Sc3As2 (space group R-3m) / optB88-vdW / E$_{f}$ -1.0 eV per atom
intermetallic Sc$_{3}$CoIn$_{2}$ (space group P4/mmm) / hybrid DFT (HSE06) / E$_{f}$ -0.6 eV per atom
CuAgMnSiTe$_{4}$ (space group I$\bar{4}$) / DFT (PBEsol) / E$_{f}$ 0.0 eV per atom
intermetallic Hg$_{4}$Al (space group Immm) / optB88-vdW (remark: doubtful: it includes the strain energy of another functional's geometry) / E$_{f}$ 0.2 eV per atom
intermetallic Ca$_{2}$Cu$_{3}$ (space group Immm) / DFT (r2SCAN) / E$_{f}$ -0.1 eV per atom
intermetallic Zr$_{2}$Ti$_{2}$PbSn (space group I4mm) / DFT (r2SCAN) / E$_{f}$ -0.4 eV per atom
lithium telluride Li$_{3}$Te$_{2}$ (space group P4mm) / SCAN / E$_{f}$ -0.8 eV per atom
intermetallic Ni$_{2}$AuAg (space group Fm$\bar{3}$m) / BEEF-vdW / E$_{f}$ 0.2 eV per atom
Zn$_{6}$SeS$_{5}$ (space group P$\bar{6}$2m) / DFT (r2SCAN) / E$_{f}$ -0.6 eV per atom
B3P2N (space group P3m1) / DFT (LDA) / E$_{f}$ -0.4 eV per atom
Sr5CaGeO8 (space group Immm) / r2SCAN+D3(BJ)-ATM (remark: doubtful: it includes the strain energy of another functional's geometry) / E$_{f}$ -2.8 eV per atom
BaAs$_{2}$B$_{2}$O$_{7}$ (space group R32) / r2SCAN+D3(BJ)-ATM (remark: doubtful: it includes the strain energy of another functional's geometry) / E$_{f}$ -2.3 eV per atom
InScO2 (space group R-3m) / SevenNet-l3i5 (machine-learned potential) / E$_{f}$ -1.7 eV per atom
intermetallic Y$_{3}$Ru$_{2}$Au (space group P4/mmm) / DFT (r2SCAN) / E$_{f}$ -0.6 eV per atom
intermetallic SrZnIn$_{2}$Sn (space group I4mm) / DFT (r2SCAN) / E$_{f}$ -0.4 eV per atom
K$_{2}$CdGeS$_{4}$ (space group I$\bar{4}$) / rMS-RPBEl / E$_{f}$ -0.8 eV per atom
intermetallic Zr$_{3}$Pd$_{5}$AuAl$_{3}$ (space group Imm2) / AM05 (remark: doubtful: it includes the strain energy of another functional's geometry) / E$_{f}$ -0.8 eV per atom
intermetallic Zr$_{2}$MoAu (space group Fm$\bar{3}$m) / RPA@r2SCAN / E$_{f}$ -0.2 eV per atom
ordered TaTe$_{0.25}$Se$_{1.75}$ (space group P3m1) / rVV10 / E$_{f}$ -0.6 eV per atom
ordered Rb$_{0.5}$K$_{0.5}$LiSe (space group P4mm) / PET-MAD-S 1.6 (machine-learned potential) / E$_{f}$ -1.4 eV per atom
Sn$_{3}$GeSi$_{2}$ (space group P$\bar{1}$) / DFT (PBEsol) (remark: doubtful: it relaxed to a cell whose proportions differ from the given one's by over 8%) / E$_{f}$ 0.1 eV per atom
CsRbS (space group P42/mmc) / hybrid DFT (HSE06) / E$_{f}$ -1.1 eV per atom
RbPtO$_{6}$I (space group P312) / MACE-MPA-0 (machine-learned potential) / E$_{f}$ -0.9 eV per atom
Mg2HfGeSe6 (space group R3) / DFT (PBEsol) / E$_{f}$ -0.9 eV per atom